Calculations on the Nb–N bond-breaking step in wet etching of surface-oxidized niobium nitride by aqueous HF with H₃O⁺ (NbO(OH)₂-NHNbO(OH)₂ cluster) (3 additional explicit water molecules, 1 M preassociated etchant, incoming ligand binds to the metal first) with ωB97M-V/SMD//B3LYP-D4 (remark: this method missed its lab check; the change with temperature is unreliable; the metal has fewer neighbors than in many solids, so may react far more easily than its film; the metal may hold too few waters; ωB97M-V's barriers on metals are below measured ones; forms with a further bridge, which can be much lower, were left out) yield an activation free energy at 80 °C (largest rise from the reactants or any earlier minimum) of 46.4 kJ/mol and a common logarithm of the transition-state theory (TST) rate per bond per second with 1 molar pre-associated etchant at 80 °C of 6.0.
Calculations on the H$_3$O⁺-promoted hydrolysis of the Si–N bond of the Si3N4 model cluster Si(OH)$_3$-N(SiH$_3$)$_2$ in water (3 additional explicit water molecules, 1 M etchant, associative mechanism) with ωB97M-V/SMD//B3LYP-D4 (remark: this method missed its lab check; the change with temperature is unreliable; ωB97M-V's Si-N barriers are far below those from measured etch rates) yield an activation free energy at 80 °C (largest rise from the reactants or any earlier minimum) of 79.0 kJ/mol, a log10 of the Eyring rate constant per bond (s⁻¹) at 80 °C and 1 M etchant of 1.2, an activation free energy at 160 °C (largest rise from the reactants or any earlier minimum) of 95.7 kJ/mol and a log10 of the Eyring rate constant per bond (s⁻¹) at 160 °C and 1 M etchant of 1.4.
With ωB97M-V/SMD//B3LYP-D4, we obtain for the aqueous-phase reaction of F⁻ with the titanium silicate model cluster Si(OH)$_3$–OTi(OH)$_3$ that breaks the Si–O bond (3 additional explicit water molecules, 1 M etchant, associative mechanism) (remark: this method missed its lab check; the change with temperature is unreliable; the metal has fewer neighbors than in many solids, so may react far more easily than its film; the metal may hold too few waters; forms with a further bridge, which can be much lower, were left out) an activation free energy at 80 °C (largest rise from the reactants or any earlier minimum) of 51.4 kJ/mol and a log10 of the Eyring rate constant per bond (s⁻¹) at 80 °C and 1 M etchant of 5.3.
Calculations on Si–O scission by OH⁻(aq) at the Si(OH)$_2$-O linkage of the ring cluster Si(OH)$_2$O(SiH$_2$O)$_2$ representing strained SiO$_2$ (3 additional explicit water molecules, 1 M etchant, associative mechanism) with ωB97M-V/SMD//B3LYP-D4 (remark: this method missed its lab check; the change with temperature is unreliable) yield an activation free energy at 80 °C (largest rise from the reactants or any earlier minimum) of 58.6 kJ/mol and a log10 of the Eyring rate constant per bond (s⁻¹) at 80 °C and 1 M etchant of 4.2.
With ωB97M-V/SMD//B3LYP-D4, we obtain for the aqueous oxidation of the Si-Si bond of SiH2-SiH2 in the ring SiH2(SiH2)3 (a cluster model of amorphous silicon) by HO2⁻ (3 extra explicit H2O, [etchant] = 1 M, multistep oxidation pathway) (remark: this method missed its lab check; the change with temperature is unreliable) a Gibbs free energy barrier at 80 °C (largest rise from the reactants or any preceding minimum, including off-path minima) of 39.4 kJ/mol and a log10 of the Eyring rate constant per bond (s⁻¹) at 80 °C and 1 M etchant of 7.0.
Calculations on aqueous Si-O bond scission in Si(CH$_3$)(OH)$_2$-OSiH$_3$ (low-k OSG cluster model) by 2 HF (3 more waters included explicitly, 1 mol dm⁻³ etchant with its components already associated, proceeds associatively) with ωB97M-V/SMD//B3LYP-D4 (remark: this method missed its lab check; the change with temperature is unreliable) yield an activation free energy at 80 °C (largest rise from the reactants or any earlier minimum) of 78.4 kJ/mol and a common logarithm of the transition-state theory (TST) rate per bond per second with 1 molar pre-associated etchant at 80 °C of 1.3.
With ωB97M-V/SMD//B3LYP-D4, we obtain for the aqueous reaction of water with the InN model cluster InCl$_2$(H$_2$O)-NH$_2$ that breaks the In–N bond (hydrolysis in pure water, 3 additional explicit water molecules) (remark: this method missed its lab check; the change with temperature is unreliable; the metal has fewer neighbors than in many solids, so may react far more easily than its film; the metal may hold too few waters; ωB97M-V's barriers on metals are below measured ones) an activation free energy at 80 °C (largest rise from the reactants or any earlier minimum) of 53.2 kJ/mol, a log10 of the per-bond transition state theory rate in s⁻¹ at 80 °C in pure H2O of 5.0, an activation free energy at 160 °C (largest rise from the reactants or any earlier minimum) of 64.8 kJ/mol and a log10 of the per-bond transition state theory rate in s⁻¹ at 160 °C in pure H2O of 5.1.
Calculations on the aqueous Si(OH)$_2$F-F + H2O reaction (Si–F cleavage assisted by HF) (3 additional explicit water molecules, 1 M etchant, associative mechanism) with ωB97M-V/SMD//B3LYP-D4 (remark: this method missed its lab check; the change with temperature is unreliable) yield an activation free energy at 80 °C (largest rise from the reactants or any earlier minimum) of 67.9 kJ/mol and a log10 of the Eyring rate constant per bond (s⁻¹) at 80 °C and 1 M etchant of 2.8.
With ωB97M-V/SMD//B3LYP-D4, we obtain for the wet-etch step in which NH$_3$ in water breaks the Si-Ge bond of the SiGe cluster model SiH$_2$(GeH$_3$)-GeH$_3$ (direct mechanism with no adduct intermediate, 3 additional explicit waters, etchant concentration 1 mol/L) (remark: this method missed its lab check; the change with temperature is unreliable; ωB97M-V's barriers for Ge and SiGe are far above those from measured etch rates) an activation free energy at 80 °C (largest rise from the reactants or any earlier minimum) of 134.5 kJ/mol and a log10 of the Eyring rate constant per bond (s⁻¹) at 80 °C and 1 M etchant of -7.0.
With ωB97M-V/SMD//B3LYP-D4, we obtain for the aqueous cleavage of the Si-O bond of Si(CH3)2(CH2OC(O)(C(CH3)(=CH2)))-OCH2CH3 by acid hydrolysis with H3O⁺ (3 additional explicit water molecules, 1 M etchant, associative mechanism) (remark: this method missed its lab check; the change with temperature is unreliable) an activation free energy at 80 °C (largest rise from the reactants or any earlier minimum) of 75.0 kJ/mol, a log10 of the Eyring rate constant per bond (s⁻¹) at 80 °C and 1 M etchant of 1.8, an activation free energy at 160 °C (largest rise from the reactants or any earlier minimum) of 91.5 kJ/mol and a log10 of the Eyring rate constant per bond (s⁻¹) at 160 °C and 1 M etchant of 1.9.
Calculations on the wet-etch step in which HBr in water breaks the Ga-As bond of the GaAs cluster model Ga(OH)$_2$(H$_2$O)-AsH$_2$ (3 additional explicit water molecules, 1 M preassociated etchant, incoming ligand binds to the metal first) with ωB97M-V/SMD//B3LYP-D4 (remark: this method missed its lab check; the change with temperature is unreliable; the metal has fewer neighbors than in many solids, so may react far more easily than its film; the metal may hold too few waters; ωB97M-V's barriers on metals are below measured ones) yield an activation free energy at 80 °C (largest rise from the reactants or any earlier minimum) of 79.8 kJ/mol and a common logarithm of the transition-state theory (TST) rate per bond per second with 1 molar pre-associated etchant at 80 °C of 1.1.
Calculations on the aqueous cleavage of the Al-O bond of AlF2(H2O)-OAl(OH)2(H2O) (a cluster model of Al2O3) by H2O2 (keeping its O-O bond) (3 further explicit waters, etchant at 1 mol/L, a path on which the metal first binds the new group) with ωB97M-V/SMD//B3LYP-D4 (remark: this method missed its lab check; the change with temperature is unreliable; the metal has fewer neighbors than in many solids, so may react far more easily than its film; the metal may hold too few waters; ωB97M-V's barriers on metals are below measured ones; forms with a further bridge, which can be much lower, were left out) yield an activation free energy at 80 °C (largest rise from the reactants or any earlier minimum) of 53.6 kJ/mol and a log10 of the Eyring rate constant per bond (s⁻¹) at 80 °C and 1 M etchant of 4.9.